Simulation summary

AlGaSeTe (#6)
functional: PET-OMat-S+D3(BJ) (machine-learned potential)
enthalpy of mixing ΔH_mix from the R3m end members Al2TeSe and Ga2TeSe: -17.16 meV atom⁻¹